Simulation summary

Within LDA (VWN), ZrPt2 (space group I4/mmm) is found to have an average DOS within approximately ±0.2 eV of the Fermi level of 0.589 states/eV per atom and an average Fermi velocity of 3.657 10⁵ m/s.
MgV2S5O (space group Cm) was studied in PET-OMAD-S (machine-learned potential), where its maximum phonon frequency at Γ (simulation cell) equals 563.6 cm⁻¹.
Within r²SCAN, InGa5As3Sb3 (space group P3m1) is found to have a lattice constant a of 4.232 angstrom, a c-axis lattice parameter of 20.71 angstrom, a mass per unit volume of 5.445 g/cm³, an average distance from each atom to its closest neighbor of 2.551 angstrom, a shortest center-to-vertex distance in the In coordination polyhedron of 2.617 angstrom and a maximum first-shell bond length around indium of 2.646 angstrom.
TiVGe (space group Pmmn) was studied in GGA-PBEsol, where its mass per unit volume equals 6.489 g/cm³, its average distance from each atom to its closest neighbor equals 2.551 angstrom, its lattice constant a equals 3.444 angstrom, its lattice constant b equals 3.641 angstrom, its c-axis lattice parameter equals 6.999 angstrom and its mean V-site bond distance (CN = 10) equals 2.636 angstrom.
Within r2SCAN+D4, Ca6CuAu2Bi3 (space group Immm) (remark: doubtful: it includes the strain energy of another functional's geometry) is found to have an E_mix (ref. Ca2AuBi and Ca2CuBi, both Fm-3m) of -0.008 meV atom⁻¹.
P2Se3 (space group P2_1/m) was studied in GGA-PBEsol, where its ΔE_f equals 0.0 eV per atom.
V5W4 (space group P-3m1) was studied in GGA-PBEsol, where its mean atomic volume equals 14 A^3/atom.
Y4NS3 (space group Cmmm) was studied in GGA-PBEsol, where its elastic-constant Debye temperature T_D equals 458.4 K.
Within PET-OMat-S (machine-learned potential), TiTaAlC (space group P63mc) is found to have a ΔE_f of -0.7 eV per atom.
Ni5SbTe2 (space group I4/mmm) was studied in r2SCAN+rVV10, where its mean atomic volume equals 17 A^3/atom.
NbRu2In (space group Fm-3m) was studied in r²SCAN, where its average DOS within approximately ±0.4 eV of the Fermi level equals 0.205 states/eV per atom and its maximum phonon frequency at Γ (simulation cell) equals 229.1 cm⁻¹.
CaO2 (space group Immm) was studied in HSE06+BSE, where its lowest direct exciton binding energy equals 2.234 eV.
Within PET-OMat-S (machine-learned potential), AlB2N3 (space group P63mc) is found to have an average lattice thermal conductivity at 300 K of 78.36 W/(m·K), a phonon thermal conductivity κ_ph in the plane normal to c at 300 K of 87.40 W/(m·K), a lattice thermal conductivity in the c direction at 300 K of 60.28 W/(m·K) and an average lattice thermal conductivity of the isotopically pure crystal at 300 K of 82.26 W/(m·K).
Within MACE-MPA-0 (machine-learned potential), Y3CoAl3Sn2 (space group P-62m) (remark: without LO-TO splitting) is found to have a highest-frequency Γ mode without LO–TO splitting of 318 cm⁻¹.
Within r2SCAN+D3(BJ), Na2H6PtO6 (space group P-3) is found to have a ΔE_f of -1.2 eV per atom.
Within TASK, NaZnP (space group P6_3/mmc) is found to have a conduction-band effective mass of 0.56 m_e.
L10 AuCu (-2% [100] uniaxial strain) was studied in GGA-PBEsol, where its lowest q = 0 optical phonon frequency ν_opt (minus sign if imaginary) equals 136.6 cm⁻¹.
SrCO3 (space group R3m) (+1.5% uniaxial strain along [0001]) was studied in GGA-PBEsol, where its lowest q = 0 optical phonon frequency ν_opt (minus sign if imaginary) equals 109.1 cm⁻¹.
Within CAM-B3LYP, V2MoO8 (space group Cmm2) (under uniaxial strain of +2% in the [001] direction, other dimensions fixed) is found to have a computed band gap of 5.3 eV.
Within r²SCAN, Ta2MoPd (space group P4/mmm) is found to have a basal-plane ρλ of 9.446 10⁻¹⁶ Ω m² and a bulk resistivity × MFP, c direction of 7.841 10⁻¹⁶ Ω m².
RbInF2Cl2 (space group P4/mmm) was studied in PBEsol+D3(BJ), where its mean atomic volume equals 23 A^3/atom.
ordered CsK0.5Rb0.5Te (space group P-4m2) was studied in WC, where its computed smallest valence-to-conduction band gap at the same k-point equals 1.899 eV.
Within AM05, Rb2H2Te (space group C2/c) is found to have a computed band gap of 3.1 eV.
Within AM05, Ti2Ni3 (space group C2/m) (remark: doubtful: it includes the strain energy of another functional's geometry) is found to have a ΔE_f of -0.4 eV per atom.